Task: estimate the DFT-r2SCAN result for HfGe (Fm-3m, cubic).
Answer: density of states N(E) averaged over approximately EF ± 0.4 eV 0.228 states/eV per atom, Hill shear modulus 56.70 GPa, Hill Young's modulus EH 147.7 GPa, second-order elastic constant C11 279.9 GPa, second-order elastic constant C12 46.47 GPa and second-order elastic constant C44 33.36 GPa

Task: estimate the DFT-r2SCAN result for TaNbC (P-1).
Answer: density of states N(E) averaged over approximately EF ± 0.4 eV 0.306 states/eV per atom